Formula, Space group, System, Method, Remark, Result
trigonal Hf3TaBi2As2, P3m1, -, MS0, -, mean atomic volume 21.4 A^3/atom
K3Rb3H4Br2, C2, -, r²SCAN+D4+SOC, -, effective mass of electrons 0.65 mₑ
orthorhombic Cs2AuBi, Cmcm, +3% biaxial strain in the (001) plane, HSE06, -, first-shell Bi bond distance (max.) 2.752 angstrom; lattice strain Δd/d_0 of the (001) planes -2.945 %
trigonal Ti3MoAl2, P-3m1, -, r²SCAN+rVV10, "doubtful: the average over energy may be far from the value at the Fermi level itself, and can even change the other way", DOS within ~0.2 eV of E_F 0.397 states/eV per atom
trigonal BeZn5Se2Te4, P3m1, -, evGW0@r²SCAN, -, computed bandgap 2.13 eV
tetragonal Cs2MoF5, P4/mmm, -, PET-OMat-S (machine-learned potential), -, mean atomic volume 24.6 A^3/atom
hexagonal Ti3Co3GeSi2, P-6, +1.5% uniaxial strain along [0001], GGA-PBEsol, -, mean atomic volume 12.9 A^3/atom
rhombohedral Nb3Mo3SiGe, R3, -, GGA-PBEsol, -, frequency of the lowest Γ-point optical mode (negative values denote imaginary frequencies) 152.4 1/cm
trigonal YZn2O6, P-31m, -, GGA-PBEsol, -, optical extinction coefficient at a wavelength of 589 nm 2.719; optical extinction coefficient at a wavelength of 193 nm 0.292
tetragonal Fe4MnPd3, P4/mmm, -, HSE06, -, total magnetic moment per atom 2.20 Bohr magnetons per atom
orthorhombic PbCd4S5, Imm2, -, HSE06, -, ΔE_f -0.65 eV per atom
YTa7O19, P-6c2, +0.5% biaxial strain in the (0001) plane, r²SCAN, without LO-TO splitting, highest Γ-point phonon frequency 991 1/cm
monoclinic ZnGaSiN3, Cc, -, r²SCAN, -, median of the optical transition energies 9.026 eV
tetragonal PbMn4Se2Te3, I-4m2, on the lattice of PbCd4Se2Te3, PBEsol+DMFT, -, largest screened d-shell local moment in the paramagnetic phase 4.853 μB; maximum equal-time d-shell moment 4.868 μB
trigonal RbNaRuF6, P312, -, LDA, -, mean atomic volume 16.9 A^3/atom
Nb3Al2, P4/mbm, -, r²SCAN-L, -, mean atomic volume 17.1 A^3/atom
Pb2Ti4O9F2, C2/m, -1% biaxial strain in the (010) plane, PET-OMat-S (machine-learned potential), -, mean atomic volume 12.7 A^3/atom
tetragonal Sr2AgCuS2F2, P-4m2, -, r²SCAN, -, computed bandgap 1.70 eV
orthorhombic Hf2FeIr3, Cmmm, -0.75% uniaxial strain along [001], GGA-PBEsol, -, DOS within ~0.2 eV of E_F 0.754 states/eV per atom; spin polarisation in the vicinity of the Fermi level -40.55 %; largest atomic spin magnetic moment 2.166 μB; E(ε) − E(0) 0.488 meV atom⁻¹; σ_uniaxial (tensile > 0) -1.417 GPa
monoclinic Ta2Ru2SiGe, Pm, -, GGA-PBEsol, -, ΔE_f -0.28 eV per atom
tetragonal BaSr3Zr4O12, P-42m, -, rigid-ion Morse (force field), -, mean atomic volume 14.3 A^3/atom
Rb2AgRuF6, Fm-3m, -, r²SCAN, -, density 4.932 g/cm^3; mean nearest-neighbour (NN) spacing 2.260 angstrom; a-axis length 8.729 angstrom; mean bond length between the Ag site and its 6 nearest neighbours 2.356 angstrom
trigonal RbLiPtF6, P-31m, -, r²SCAN, -, energy relative to the P312 ordering 596.9 meV atom⁻¹
C6H10BrNO2, P-1, -, rVV10, -, frequency of the lowest Γ-point optical mode (negative values denote imaginary frequencies) 42.73 1/cm
tetragonal Pd9CuSn2, P4/mmm, -, GGA-PBEsol, -, ΔE_f -0.35 eV per atom
tetragonal Ba2Al2O5, P4/mmm, -, r²SCAN, -, ΔE_f -3.08 eV per atom
PuBr3, -, sheet, GGA-PBEsol, -, total magnetic moment per atom 1.25 Bohr magnetons per atom
tetragonal Mg4PdCu3, P4/mmm, -, r²SCAN, -, c33 115.9 GPa; c44 68.15 GPa; Poisson's ratio (Voigt–Reuss–Hill average) 0.268; isotropic aggregate V_P 5.184 km/s; transverse elastic wave velocity in the polycrystal 2.917 km/s; θ_D from the mean sound velocity 388.8 K
tetragonal carbon bisulfide (CS2), P4_2/mnm, at 1.5 GPa, rVV10, -, effective mass of electrons 0.86 mₑ
tetragonal Ti4VIn3, I4/mmm, "+3% uniaxial strain along [100], other dimensions held", r²SCAN, -, mean nearest-neighbour (NN) spacing 2.809 angstrom; shortest Ti–neighbor distance in the first coordination shell 2.778 angstrom; first-shell Ti bond distance (max.) 3.290 angstrom
monoclinic C7Cl5N, Pc, -, rVV10, -, effective mass of electrons 2.32 mₑ
SbNO, Cc, -, MACE-MPA-0 (machine-learned potential), -, mean atomic volume 23.0 A^3/atom